DFT results

HSE06 gives Cd5Se4S [P3m1] a calculated band gap of 1.6 eV.
r2SCAN predicts that the (210) surface of YThSi2 [P21/m] has an adsorption energy of whole N2 in r2SCAN of -1.26 eV.
band alignment (HSE06, as a correction to r2SCAN+rVV10) gives the (010) surface of TlI3 (thallium iodide) [Cmcm] (against: TiO2) a barrier for electrons from rutile TiO2 by HSE06 at the most stable face of -0.29 eV, a barrier for holes from rutile TiO2 by HSE06 of -1.75 eV and a limiting barrier from rutile TiO2 by HSE06 of -1.75 eV.
r2SCAN gives Tm4Rh7Ge6 [Im-3m] a density of 10.74 g/cm³, an energy above competing phases of -70 meV/atom and a states at Fermi level of 0.46 per eV per atom.